DFT results

We ran CCSD(T)//ωB97X-D3(BJ) on the gas-phase dissociation B(iPr)Cl2 → B(iPr)Cl + Cl (remark: not checked against measurements) and found that its bond cleavage energy at 0 K is 5.20 eV.
When an ordered alloy with Ti on 1 of 16 Ge sites in Ge (Fd-3m) (neutral Ge15Ti cell of symmetry F-43m, in tension along [111], other stresses relaxed) is calculated with RPBE, the tensile stress (true) at 15% extension is 9.55 GPa, the tensile stress (true) at 17.5% extension is 9.88 GPa, the tensile stress (true) at 19.1% extension is 9.94 GPa, the tensile stress (true) at 20% extension is 9.90 GPa, the tensile stress (true) at 21.2% extension is 9.70 GPa and the tensile stress (true) at 22.5% extension is 8.40 GPa.